DFT results

CaAu3P2 (space group P6_3/mmc, no. 194) by r2SCAN+rVV10, from the optical spectrum → plasma energy of the free electrons 3.98 eV
Pt3C2O2 (space group P-31m, no. 162), wavelength: 1064, thickness: 10 by PBEsol, from the optical spectrum → plasma energy of the free electrons 4.76 eV
Y4Ga2Te3 (space group P-3m1, no. 164) by r2SCAN+rVV10, from the optical spectrum → plasma energy of the free electrons 3.41 eV
Hg3Se (space group P4/mmm), wavelength: 633, thickness: 10 by r2SCAN, from the optical spectrum → plasma energy of the free electrons 5.82 eV
Li3Sn (space group P6_3/mmc, no. 194) by r2SCAN, from the optical spectrum → plasma energy of the free electrons 4.23 eV
Li3AsI (space group P6_3/mmc, no. 194) by r2SCAN+rVV10, from the optical spectrum → plasma energy of the free electrons 2.78 eV
MgZrCu2 (space group Fm-3m) by r2SCAN, from the optical spectrum → plasma energy of the free electrons 4.34 eV
Au2Cd (space group Immm, no. 71), wavelength: 633, thickness: 10 by PBEsol, from the optical spectrum → plasma energy of the free electrons 8.83 eV
YCCl (space group P2_1/c, no. 14) by r2SCAN+rVV10, from the optical spectrum → plasma energy of the free electrons 2.51 eV
TlHf2Se6 (space group Immm, no. 71) by r2SCAN+rVV10, from the optical spectrum → plasma energy of the free electrons 4.43 eV
Na6Ga19N18 (space group P3m1, no. 156) by r2SCAN, from the optical spectrum → plasma energy of the free electrons 2.32 eV
Zr2Se3 (space group R3m) by r2SCAN+D4, from the optical spectrum → plasma energy of the free electrons 1.87 eV
AlB2-type NbB2 by r2SCAN, from the optical spectrum → plasma energy of the free electrons 8.66 eV
Na11Li2Bi (space group P4/mmm, no. 123) by r2SCAN, from the optical spectrum → plasma energy of the free electrons 4.58 eV
BaTl6Bi (space group Fm-3m, no. 225) by r2SCAN+rVV10, from the optical spectrum → plasma energy of the free electrons 4.63 eV
RbMg2Bi2 (space group I4/mmm, no. 139) by r2SCAN+rVV10, from the optical spectrum → plasma energy of the free electrons 2.72 eV